First-principles data

Within r²SCAN+rVV10, triclinic C<sub>9</sub>H<sub>11</sub>N<sub>3</sub>O<sub>2</sub>S (P-1, No. 2) is found to have a distance to the next valence band of 0.08 eV. Within r2SCAN meta-GGA, tetragonal CaPd<sub>3</sub>Ge (P4mm, No. 99) is found to have an interband ε2 (0.5 eV) of 27, an interband ε2 (0.75 eV) of 41, an interband ε2 (1 eV) of 40, an interband ε2 (1.25 eV) of 33, an interband ε2 (1.5 eV) of 23 and an interband ε2 (2 eV) of 20. rhombohedral Cs<sub>3</sub>TeO<sub>3</sub>F<sub>3</sub> (R3, No. 146) was studied in r2SCAN meta-GGA, where its volume equals 21.6 Å³ per atom. Within r2SCAN meta-GGA, MnIr5 (Amm2) is found to have a volume of 14.1 Å³ per atom.